Calculated properties

* NiZrF6 (Fm-3m): HSE06 magnetic moment per atom 0.25 μ_B/atom
* La3LuO6 (P3m1): r2SCAN+D3(BJ) static dielectric constant 23.3
* Mg3ZnSeTe3 (Pm): MACE-MPA-0 (machine-learned potential) wavenumber of the lowest-lying optical phonon at the Brillouin zone centre (negative if imaginary) 40.49 1/cm
* TiNb2N3 (P63/mmc): PBEsol bulk modulus B 324 GPa
* MnCo (Pmma), external pressure of 2 GPa: PBEsol wavenumber of the lowest-lying optical phonon at the Brillouin zone centre (negative if imaginary) 160.8 1/cm
* Li5NBr2 (Immm), external pressure of 12 GPa: r²SCAN maximum first-shell bond length around nitrogen 1.851 angstrom, change in cell volume -22.80 %
* ordered GaP0.8As0.2 (Imm2): GFN1-xTB (tight binding) bulk modulus B 67 GPa
* iron dioxide (FeO2) (P42nm), [100] axis strained uniaxially by -0.8%: PBEsol unit-cell edge length c 2.819 angstrom, density ρ 5.632 g/cm³, avg. NN distance rNN 1.828 angstrom, shortest O–X distance (X in the first shell) 1.828 angstrom, maximum first-shell bond length around oxygen 1.858 angstrom, strain averaged over the two transverse directions 0.331 %
* Sr3PBr3 (Pm-3m): PBEsol elastic stiffness c44 14.04 GPa, Poisson's ratio from the Hill-averaged bulk and shear moduli 0.245, speed of sound (longitudinal, polycrystalline) 4.034 km/s, transverse acoustic velocity vT in polycrystalline form 2.345 km/s, Debye temperature from elastic wave velocities 241.8 K
* Li2LuYSe4 (P2/m), on the lattice of Li2LaYSe4: HSE06 computed minimum direct band gap 2.663 eV
* Ca4YScSe6 (C2/m): r²SCAN (remark: without LO-TO splitting) top zone-centre optical mode 230 1/cm
* In4AlPAs4 (R3m), -3% uniaxial strain along [11-20]: PBEsol V/N 26.1 Å3/atom